DFT results

formula; system; functional; remark; result
MFM capacitor at V = 0 (film: Pca21 ZrO₂ (111), both electrodes: Ru (0001)); 6 cation planes thick, hcp Ru strained to fit the film, abrupt single-domain model, polarization counted from cubic fluorite, with 1/2 O added and 1/2 H added for each outermost cation at its top interface, polarized away from the top interface; LDA on r2SCAN+rVV10 geometries; not checked against measurements; n-type Schottky barrier shift at the top interface with respect to the stoichiometric case 0.30 eV
MFM capacitor at V = 0 (film: Pca21 Hf₀.₅Zr₀.₅O₂ (111), both electrodes: Ru (0001)); 6 cation planes thick, ordered alloy, hcp Ru strained to fit the film, abrupt single-domain model, polarization counted from cubic fluorite, with Sc in place of all the outermost cations and 1/2 O removed for each outermost cation at its top interface, polarized toward the top interface; PBEsol on r2SCAN+rVV10 geometries; not checked against measurements; n-type Schottky barrier shift at the top interface with respect to the stoichiometric case 0.12 eV
tetragonal P4mm BaTiO₃(001) ferroelectric capacitor with Pt(001) electrodes under short-circuit boundary conditions; 17 cation planes thick, ending in TiO2, fcc Pt strained to fit the film, abrupt single-domain model, with Sn in place of all the outermost cations at its top interface, polarized toward the top interface, reached by spontaneous reversal from the opposite polarity; TASK on r2SCAN+rVV10 geometries; "not checked against measurements; carriers spilled into the film in r2SCAN+rVV10, so barriers and fields reflect a pinned band edge, not the interface in the reference capacitor"; shift of the top interface's electron barrier from the stoichiometric interface's (with the stoichiometric capacitor polarized the opposite way) 1.43 eV
a shorted capacitor of polar (Pca21) ZrO2 (001) between Ti-ended TiN(111) electrodes; 8 cation planes thick, rock-salt TiN strained to fit the film, abrupt single-domain model, polarization counted from cubic fluorite, with 1 O added for each outermost cation at its top interface, polarized toward the top interface; r2SCAN+rVV10; "not checked against measurements; a band edge is near the Fermi level in r2SCAN+rVV10, so carriers may spill into the film in the reference capacitor; electrons in the film probably pin an interface's barrier in the reference capacitor"; n-type Schottky barrier shift at the top interface with respect to the stoichiometric case 0.91 eV
a shorted capacitor of polar (Pca21) Hf0.5Zr0.5O2 (111) between Ir(111) electrodes; 6 cation planes thick, ordered alloy, fcc Ir strained to fit the film, abrupt single-domain model, polarization counted from cubic fluorite, with 1 O removed for each outermost cation at its top interface, polarized away from the top interface; RPBE on r2SCAN+rVV10 geometries; not checked against measurements; n-type Schottky barrier shift at the top interface with respect to the stoichiometric case -0.44 eV
a shorted capacitor of polar (Pca21) Hf0.5Zr0.5O2 (111) between Rh(111) electrodes; 6 cation planes thick, ordered alloy, fcc Rh strained to fit the film, abrupt single-domain model, polarization counted from cubic fluorite, with 1/2 O removed for each outermost cation at its top interface, polarized away from the top interface; PBEsol on r2SCAN+rVV10 geometries; not checked against measurements; n-type Schottky barrier shift at the top interface with respect to the stoichiometric case -0.25 eV
(001)-oriented SrRuO₃/P4mm-PbTiO₃/SrRuO₃ heterostructure with SrO-terminated electrodes under short-circuit boundary conditions; 17 cation planes thick, ending in TiO2, cubic perovskite SrRuO3 strained to fit the film, abrupt single-domain model, with Nb in place of all the outermost cations at its top interface, polarized away from the top interface, reached by spontaneous reversal from the opposite polarity; RPBE on r2SCAN+rVV10 geometries; "not checked against measurements; sensitive to the k-mesh; carriers spilled into the film in r2SCAN+rVV10, so barriers and fields reflect a pinned band edge, not the interface; electrons in the film probably pin an interface's barrier; sensitive to spin in the reference capacitor; a band edge is near the Fermi level in r2SCAN+rVV10, so carriers may spill into the film in the reference capacitor"; shift of the top interface's electron barrier from the stoichiometric interface's (with the stoichiometric capacitor polarized the opposite way) 0.39 eV
a shorted capacitor of polar (Pca21) Hf0.5Zr0.5O2 (001) between Ti-ended TiN(111) electrodes; 8 cation planes thick, ordered alloy, rock-salt TiN strained to fit the film, single domain, polarization counted from cubic fluorite, with Al in place of all the outermost cations and 1/2 O removed for each outermost cation at its top interface, polarized toward the top interface; r2SCAN+rVV10; "not checked against measurements; an interface reacted; the reference film became distorted at an interface"; n-type Schottky barrier shift at the top interface with respect to the stoichiometric case 0.17 eV